Computed values

compound & space group & functional & remark & formation energy [eV/atom] \\
\hline
CoIrAg14 & Cmmm & PET-OMat-S (machine-learned potential) & - & 0.17 \\
PdAu$_2$In$_6$ & #15 & PBEsol & - & -0.33 \\
Ag$_9$Al$_5$Ga & #146 & PET-OMAD-S (machine-learned potential) & - & 0.00 \\
BaCoO2 & Cmme & r2SCAN & doubtful: it includes the strain energy of another functional's geometry & -1.99 \\